First-principles data

crystal, case, method, remark, result
the reaction Rh(acac)(cod)* → Rh(cyclo[CH2CH2CHCHCH2CHCHCH])(acac)* + H* on Rh(111) precovered with 7.6 O per nm², "1.57 nm² cell, acac: acetylacetonate, cod: 1,5-cyclooctadiene", harmonic transition-state theory on optB88-vdW//rev-vdW-DF2, "the same calculation in rev-vdW-DF2 missed its lab check on clean surfaces' barriers; the layer rearranges into a higher form than its reference, and a lower one may exist; the layer has a lower arrangement that the search missed; the search may have missed a lower arrangement of the layer; may be too fast, as any rise to the separated fragments isn't counted", log10 of the rate constant of the forward reaction in s⁻¹ at 200 °C -4.3; log10 of the rate constant of the forward reaction in s⁻¹ at 300 °C -1.4; log10 of the rate constant of the forward reaction in s⁻¹ at 400 °C 0.8
reaction NH3* + F* → NH2* + HF* on Ru(0001) precovered with 13.8 O per nm², lateral cell area: 1.02 nm², harmonic transition-state theory on r2SCAN+rVV10//rev-vdW-DF2, "the same calculation in rev-vdW-DF2 missed its lab check on clean surfaces' barriers; the layer rearranges into a higher form than its reference, and a lower one may exist", "log10(kf/s⁻¹) at 200 °C, per site at unit coverages 7.1; log10(kf/s⁻¹) at 300 °C, per site at unit coverages 8.0; log10(kf/s⁻¹) at 400 °C, per site at unit coverages 8.7; log10 of the site-normalized backward rate constant in s⁻¹ at unit coverages, 300 °C 5.8"
reaction Ir(C2H4)2(acac)* → Ir(C2H4)(acac)* + C2H4* on Ir(100), acac: acetylacetonate, harmonic transition-state theory on rev-vdW-DF2, this method missed its lab check on barriers; it probably has a faster way to split, "log10 of the rate constant of the forward reaction in s⁻¹ at 200 °C 11.7; log10 of the rate constant of the forward reaction in s⁻¹ at 300 °C 12.0; log10 of the rate constant of the forward reaction in s⁻¹ at 400 °C 12.2; log10 of the site-normalized backward rate constant in s⁻¹ at unit coverages, 300 °C 0.5; log₁₀ of the surface reaction probability per collision from the gas phase at 300 °C 0.0"